Computed values

BeAgGaS3 (P-1) | LDA | hole effective mass (harmonic mean over directions): 1.329 m_0 | Hill shear modulus: 21.50 GPa | aggregate Young's modulus Y (VRH): 57.89 GPa | Poisson's ratio ν_H in the Hill approximation: 0.346 | longitudinal sound velocity v_l (polycrystalline): 4.690 km s⁻¹